DFT results

Formula & System & Method & Calculated smallest direct gap [eV] & observed \\
\hline
Nowotny–Juza ZnLiAs & uniaxial [110] strain of -1% & WC & 0.587 & unstrained ZnLiAs (F-43m): band gap = 1.51 eV \\